Calculated properties

According to PBEsol, Cu2CdSn [P-6m2] ((11-20) biaxial strain, ε = -1.2%) has a calculated energy gap of 0.0 eV.